Crystal; Symmetry; Case; Theory; Remark; Result; measured
zinc-blende SiGe; -; -; MACE-MPA-0 (machine-learned potential); -; "polycrystalline shear modulus in the Voigt-Reuss-Hill approximation 42.90 GPa; Young's modulus E in the Hill approximation 108.1 GPa; ΔE (vs. Imm2 phase) 12.97 meV atom⁻¹; polycrystalline Poisson's ratio ν (Hill average) 0.260; HV (empirical estimate) 6.478 GPa; polycrystalline longitudinal sound velocity 5.862 km/s"; -
Mn3PtCu2Sb3; P3m1; -; PET-OMat-S (machine-learned potential); -; "polycrystalline shear modulus in the Voigt-Reuss-Hill approximation 30.56 GPa; Young's modulus E in the Hill approximation 81.34 GPa; single-crystal elastic constant C11 127.0 GPa; single-crystal elastic constant C12 61.64 GPa; single-crystal elastic constant C13 52.75 GPa; single-crystal elastic constant C33 133.4 GPa"; -
ThSbTe; P4/nmm; -; SevenNet-0 (machine-learned potential); -; "polycrystalline shear modulus in the Voigt-Reuss-Hill approximation 20.41 GPa; Young's modulus E in the Hill approximation 55.35 GPa; single-crystal elastic constant C11 81.48 GPa; single-crystal elastic constant C12 61.44 GPa; single-crystal elastic constant C13 47.80 GPa; single-crystal elastic constant C33 98.41 GPa"; -
Al2GaScN4; Pm; -; PBEsol; -; "polycrystalline shear modulus in the Voigt-Reuss-Hill approximation 80.59 GPa; Young's modulus E in the Hill approximation 210.3 GPa; polycrystalline Poisson's ratio ν (Hill average) 0.305; polycrystalline longitudinal sound velocity 8.442 km/s; polycrystalline shear wave velocity 4.473 km/s"; -
WMoSe2Te2; P-6m2; -; rev-vdW-DF2; -; "polycrystalline shear modulus in the Voigt-Reuss-Hill approximation 34.29 GPa; Young's modulus E in the Hill approximation 82.25 GPa; single-crystal elastic constant C11 157.4 GPa; single-crystal elastic constant C12 34.69 GPa; single-crystal elastic constant C13 11.96 GPa"; -
Ni3Au3Fe2; P-4m2; -; MACE-MPA-0 (machine-learned potential); -; "polycrystalline shear modulus in the Voigt-Reuss-Hill approximation 51.15 GPa; Young's modulus E in the Hill approximation 138.8 GPa; single-crystal elastic constant C11 197.1 GPa; single-crystal elastic constant C12 150.9 GPa; single-crystal elastic constant C13 136.0 GPa; single-crystal elastic constant C33 214.2 GPa"; -
CrWO6; P4/mbm; -; PET-OMAD-S (machine-learned potential); -; "polycrystalline shear modulus in the Voigt-Reuss-Hill approximation 97.53 GPa; Young's modulus E in the Hill approximation 245.2 GPa; single-crystal elastic constant C11 274.4 GPa; single-crystal elastic constant C12 130.0 GPa; single-crystal elastic constant C13 40.58 GPa; single-crystal elastic constant C33 574.7 GPa"; -
zinc selenide; I-4m2; on the lattice of MnSe; MACE-MPA-0+D3(BJ) (machine-learned potential); doubtful; "polycrystalline shear modulus in the Voigt-Reuss-Hill approximation 24.42 GPa; Young's modulus E in the Hill approximation 60.08 GPa; single-crystal elastic constant C11 56.76 GPa; single-crystal elastic constant C12 27.31 GPa; single-crystal elastic constant C44 34.28 GPa; polycrystalline Poisson's ratio ν (Hill average) 0.230"; "unstrained ZnSe (F-43m): shear modulus = 29.1 GPa; unstrained ZnSe (sphalerite, F-43m): Poisson's ratio = 0.28 (CVD material); unstrained ZnSe (zincblende, F-43m): Young's modulus = 67 GPa"
In4PSb3; P3m1; -; PET-OMat-S (machine-learned potential); -; "polycrystalline shear modulus in the Voigt-Reuss-Hill approximation 19.14 GPa; Young's modulus E in the Hill approximation 49.46 GPa; single-crystal elastic constant C11 66.53 GPa; single-crystal elastic constant C12 30.25 GPa; single-crystal elastic constant C13 20.17 GPa; single-crystal elastic constant C33 82.60 GPa"; -
Al3Ga2P3As2; R3m; -; PET-OMat-S (machine-learned potential); -; "polycrystalline shear modulus in the Voigt-Reuss-Hill approximation 44.11 GPa; Young's modulus E in the Hill approximation 110.0 GPa; single-crystal elastic constant C11 138.9 GPa; single-crystal elastic constant C12 43.98 GPa; single-crystal elastic constant C13 34.40 GPa; single-crystal elastic constant C33 149.5 GPa"; -
ZnAc2Ge; Fm-3m; on the lattice of Ac2ZnSn; PET-OMat-S (machine-learned potential); -; "polycrystalline shear modulus in the Voigt-Reuss-Hill approximation 14.26 GPa; Young's modulus E in the Hill approximation 37.31 GPa; single-crystal elastic constant C11 49.56 GPa; single-crystal elastic constant C12 23.87 GPa; single-crystal elastic constant C44 15.29 GPa; polycrystalline Poisson's ratio ν (Hill average) 0.308"; -
SbNb2AsO10; Pm; -; PET-OMAD-S (machine-learned potential); -; "polycrystalline shear modulus in the Voigt-Reuss-Hill approximation 47.08 GPa; Young's modulus E in the Hill approximation 120.9 GPa; polycrystalline Poisson's ratio ν (Hill average) 0.284; polycrystalline longitudinal sound velocity 5.654 km/s; polycrystalline shear wave velocity 3.107 km/s; elastic Debye temperature θD 436.4 K"; -